First-principles data

[r²SCAN+rVV10] clean Si(001)-2×1, strained by −1.5% in its plane, neutral C atom on Si's site, 2.29 nm² cell: Hirshfeld charge of the C atom (in the top atomic layer) = -0.32 e, Hirshfeld charge of the C atom (in the second atomic layer) = -0.28 e, Hirshfeld charge of the C atom (in the third atomic layer (between the dimer rows)) = -0.26 e, Hirshfeld charge of the C atom (in the third atomic layer (under a dimer row)) = -0.28 e, Hirshfeld charge of the C atom (in the fourth atomic layer (between the dimer rows)) = -0.26 e, Hirshfeld charge of the C atom (in the fourth atomic layer (under a dimer row)) = -0.28 e